Computed values

Mg3Cd2HgSe6 (P3m1), at 8 GPa | HSE | volume change: -11.64 %
Nb5CN4 (R-3m, No. 166), at p = 10 GPa | r²SCAN | volume change: -2.969 %